First-principles data

Crystal  Symmetry  System  measured  Functional  Remark  m<sub>e</sub>* [m_e]
RbLiTa2O6  Pmm2  -  -  GGA-PBE  -  0.48
Al<sub>6</sub>GaSb<sub>7</sub>  I-4m2  -  -  GGA-PBEsol  -  0.14
AlGa<sub>3</sub>In<sub>4</sub>N<sub>8</sub>  Pm  shear strain of +3% between the [001] and [010] directions  -  GGA-PBE  -  0.07
HfGe<sub>3</sub>O<sub>8</sub>  C2/m  -  -  GGA-PBEsol  -  0.29
Mo<sub>4</sub>S<sub>5</sub>Se<sub>3</sub>  P3m1  biaxially strained by +2.4% in the (0001) plane  -  SCAN  doubtful: the gap is so narrow that the bands may be inverted  0.70
SiO2  I4/mmm  at 9 GPa  SiO2 (amorphous): electron mass 0.5 m_e (film, tunnelling effective mass, thermally grown thin oxide, Fowler-Nordheim tunnelling)  r²SCAN  -  0.63
AlB<sub>2</sub>N<sub>3</sub>  C2/m  -  -  rev-vdW-DF2  doubtful  0.67
SnSi<sub>6</sub>C<sub>7</sub>  R3m  uniaxial strain ∥ [11-20]: +3%  -  GFN1-xTB (tight binding)  -  0.66
Ta<sub>2</sub>AlLuO<sub>8</sub>  P2  -  -  r²SCAN  -  2.47
Cu6TaVSe8  P-4m2  +2% biaxial strain in the (001) plane  -  GGA-PBEsol  -  1.39
zirconium(IV) sulfide  P-3m1  under biaxial strain of -1.5% in the (0001) plane, other dimensions fixed  -  TASK  -  0.56
NaSb  P21/c  -  -  r2SCAN+rVV10  -  0.30
Mo<sub>2</sub>W<sub>2</sub>SSe<sub>7</sub>  Pm  -  -  r2SCAN+rVV10  doubtful  0.54
Zn<sub>3</sub>Cd<sub>5</sub>S<sub>7</sub>Se  P3m1  -  -  GGA-PBE  -  0.12
zirconium titanate  P2<sub>1</sub>/m  at 5 GPa  -  GGA-PBE  -  1.07
BaFCl  P4/nmm  -1.5% biaxial strain in the (100) plane, other dimensions held  -  AM05  -  0.59
Ga3ScO6  Cm  -3.6% biaxial strain in the (001) plane  -  GGA-PBEsol  -  0.32
LuCaBaAsO<sub>6</sub>  P4<sub>2</sub>/mmc  -  -  PBE+D3  -  0.36
boron nitride  P6<sub>3</sub>/mmc  biaxially strained by +1.2% in the (0001) plane  -  optB88-vdW  -  0.50
ScAlO<sub>3</sub>  Pm-3m  -  -  LDA  -  0.57
wurtzite CdTe  P63mc  -  CdTe (F-43m): electron mass 0.11 m_e (density-of-states)  PW91  -  0.05
molybdenum(IV) telluride  -  ultrathin sheet  -  GGA-PBE  doubtful  0.59
alpha-vanadia  -  biaxially strained by +1% in the (100) plane  -  GGA-PBE  -  3.16
orthorhombic caustic soda  -  biaxially strained by +4.5% in the (001) plane  -  PBEsol+D3(BJ)  -  0.49
WSSe  -  ultrathin sheet  -  GFN1-xTB (tight binding)  -  0.43
BiNa<sub>2</sub>SbO<sub>6</sub>  R3  under biaxial strain of +1% in the (0001) plane, other dimensions fixed  -  GGA-PBE  -  0.42
HfWO5  Pmn21  -1% biaxial strain in the (100) plane  -  GGA-PBE  -  0.72
Al<sub>3</sub>GaZn<sub>2</sub>O<sub>8</sub>  Cm  uniaxial strain ∥ [010]: +1%  -  LDA  -  0.30
Mg4Cd3O7  R-3m  on the lattice of Mg4Zn3O7  -  r²SCAN  -  0.35
SnGeSi<sub>2</sub>O<sub>8</sub>  Pm  +2.4% strain along the [001] axis, no transverse cell relaxation  -  r²SCAN  -  0.34
BiSbTe<sub>3</sub>  Cc  -  -  GGA-PBE  doubtful: the gap is so narrow that the bands may be inverted  0.32
strontium magnesium niobate  P-3m1  +1% strain along the [11-20] axis, no transverse cell relaxation  -  GGA-PBE  -  0.71